DFT results

Calculations on Ca5MnCl12 (calcium manganese chloride) in C2/m with r²SCAN+U+rVV10 yield a bulk modulus of 19 GPa.
Calculations on ScIrSe3 (scandium iridium selenide) in P21/c (NSP calculation) with r2SCAN meta-GGA yield a bulk modulus of 98 GPa.
Calculations on cadmium metagermanate perovskite with r2SCAN meta-GGA yield a bulk modulus of 216 GPa.
With r2SCAN meta-GGA, we obtain for Ti4In2B2C in R-3m a bulk modulus of 148 GPa.
Calculations on NaInSeS in R3m with r²SCAN+rVV10 yield a bulk modulus of 50 GPa.
With r²SCAN+rVV10, we obtain for K5Ba2Te3 (potassium barium telluride) in R3m a bulk modulus of 5 GPa.
With r2SCAN meta-GGA, we obtain for Li2Ba3Zr(PO4)4 in P-1 a bulk modulus of 68 GPa.
With r²SCAN+rVV10, we obtain for RhIrSe3 (rhodium iridium selenide) in R-3 a bulk modulus of 143 GPa.
Calculations on RaCu2SnTe4 in P3121 with r²SCAN+rVV10 yield a bulk modulus of 35 GPa.
Calculations on ordered FeGa0.25Al0.75 in Pmmm with r2SCAN meta-GGA yield a bulk modulus of 141 GPa.
Calculations on D023 MgAg3 with r2SCAN meta-GGA yield a bulk modulus of 89 GPa.
Calculations on Ba2Fe4OS5 in P21 with r2SCAN meta-GGA yield a bulk modulus of 28 GPa.